Computed values

One impact of a neutral 50 eV Ar atom on Si(100)-2×1 fully covered by Cl-Si-Si-Cl dimers (incident along the normal, aimed at a point 0.1 Å from the highest atom, which is Cl, on a line that passes 0.10 Å from Cl 1.9 Å above the top and 0.67 Å from Si at the top, slab at 0 K) was studied in r2SCAN meta-GGA (remark: not checked against measurements; one trajectory, not a mean), where its lasting energy change (of the relaxed slab and whatever left it, at rest, over the untouched slab and the free projectile) equals 9.89 eV.